Calculated properties

Crystal & Space group & Case & Method & Result \\
\hline
BaCu2O2 & I41/amd & (001) surface & r2SCAN+rVV10 & surface energy γ 0.95 J m-2 \\
Al$_{5}$ZrNa$_{2}$Si$_{2}$ & No. 139 & - & r2SCAN+rVV10 & formation energy from the elements -0.13 eV atom⁻¹ \\
Ti$_{4}$Ni$_{7}$MgO$_{16}$ & No. 166 & - & hybrid DFT (HSE06) & volume 10.3 Å3/atom \\
Zr3Si2As4 & Pmmn & - & DFT (r2SCAN) & rigidity modulus 73 GPa; E-modulus 184 GPa \\
MoAs & No. 187 & - & DFT (r2SCAN) & density ρ 8.79 g cm⁻³; energy of cohesion 4.52 eV atom⁻¹; DOS at the Fermi level 0.416 per eV per atom \\
Ag$_{18}$Ba$_{3}$Rb$_{2}$ & No. 166 & - & r2SCAN+rVV10 & rigidity modulus 13 GPa; E-modulus 36 GPa \\
Al$_{5}$RbCSe$_{6}$ & No. 216 & - & r2SCAN+rVV10 & formation energy from the elements -0.98 eV atom⁻¹ \\
Re$_{2}$Nb$_{3}$TiB$_{4}$ & No. 25 & - & DFT (r2SCAN) & net magnetic moment μ 0.00 μ_B/atom \\
MnAg$_{2}$TeO$_{6}$ & No. 182 & - & r2SCAN+U+rVV10 & net magnetic moment μ 0.00 μ_B/atom \\
Ir$_{2}$Fe$_{5}$Mn & No. 123 & - & DFT (r2SCAN) & volume 12.8 Å3/atom \\
ZnCu$_{2}$LaSr$_{2}$Si$_{3}$ & No. 63 & (302) surface plane & DFT-LDA & surface energy γ 1.15 J m-2 \\
MoNb$_{8}$TiCu$_{8}$Na$_{2}$Cs$_{20}$Te$_{40}$ & No. 5 & - & r2SCAN+rVV10 & formation energy from the elements -0.82 eV atom⁻¹ \\
Al$_{2}$Rh$_{3}$Co$_{3}$ & No. 123 & (103) surface plane & DFT (r2SCAN) & surface energy γ 2.28 J m-2 \\
Cs$_{2}$GeCl$_{4}$ & No. 18 & - & r2SCAN+rVV10 & rigidity modulus 6 GPa; E-modulus 15 GPa \\
Dy$_{5}$MoB$_{6}$O$_{18}$ & No. 2 & (11$\bar{1}$) surface plane & the study of adsorption in HSE06 (starting from r2SCAN's structures) & ΔE$_{ads}$(H$_{2}$O) at the HSE06 level -1.20 eV \\
W$_{3}$Al$_{2}$N$_{6}$ & No. 193 & - & G0W0@r2SCAN (with r2SCAN's spin-orbit coupling added) & smallest direct bandgap in single-shot GW (G₀W₀) with spin–orbit effects 1.57 eV; calculated E$_{g}$,dir − E$_{g}$ (G0W0+SOC) 0.66 eV \\
GaNi$_{2}$Ge$_{2}$ & No. 164 & - & DFT (r2SCAN) & formation energy from the elements -0.13 eV atom⁻¹ \\
Y2CdGa3Ge & Cmcm & (151) surface & DFT (r2SCAN) & electron work function 4.05 eV \\
Ca5Al2Si2N8 & Pbcn & - & hybrid DFT (HSE06) & calculated lowest direct bandgap 4.01 eV \\
Hg$_{2}$Hf$_{2}$N & No. 164 & - & DFT (r2SCAN) & rigidity modulus 65 GPa; E-modulus 167 GPa \\
Ti$_{6}$BiS$_{13}$Cl & No. 146 & - & HSE06+D3 & calculated band gap 1.48 eV \\
CoAl3 & Pnma & - & DFT (r2SCAN) & compression modulus 128 GPa \\
Ni3IrPt6B & Cmcm & - & DFT (r2SCAN) & compression modulus 233 GPa \\
TaHfLaO$_{6}$ & No. 33 & - & hybrid DFT (HSE06) & electronic contribution to the dielectric constant 4.21; lowest optical phonon frequency ω$_{opt}$(Γ) 57 cm^-1; highest zone-centre vibrational frequency including the LO shift 852 cm^-1 \\